Within DFT-r2SCAN, a (1 1 4)-oriented surface of MgMnPd6 in I4mm, no. 107 (MgMnPd6-terminated, with MgMnPd6 beneath) is found to have a mean surface excess energy per unit area of 1.43 J/m² and an average isotropic surface stress (positive = tensile) of 1.6 N/m.